oxygen vacancy with incorporated hydrogen near the interface between amorphous La2O3 and the amorphous SiO2 beneath it, 0.5 Å into the amorphous La2O3 from interface 1 / HISS (remark: one site in one model; shallow levels aren't counted; the passivant doesn't stay bonded at the defect; a nearby site is lower; a lower state of another sort isn't counted; includes a wider rearrangement of the stack) / preferred charge state for a Fermi level at the valence band top of amorphous La2O3 3 e / defect charge state with the Fermi level at the conduction band edge of amorphous La2O3 -1 e